formula & system & theory & remark & Ga 2p3/2 binding energy (referenced to the vacuum level of the adsorbate-free surface, calibrated to one measured line) [eV] \\
\hline
pristine am-InGaZnO$_{4}$ surface & surface Ga atom (bonded to 4 O, and to Cl of the adsorbate; 1.8 Å below the adsorbate-free surface's top heavy atom) beside intact adsorbed SiHCl3, adsorbate coverage of 0.86 per nm² & HSE06 ΔSCF on r²SCAN+rVV10 geometries & its lab check passed, but had no case like this; one small patch, and a learned potential made the glass; partly dissociated, with a bond stretched by over 18%; its calibration, in a metal, may not carry over; at best metastable, as a reacted form is lower & 1123.25 \\